Calculated properties

Q: What does HSE06 give for Fe₂Ni (Fd-3m) (remark: doubtful; without LO-TO splitting)?
A: The highest optical phonon frequency at Γ is 452 cm-1.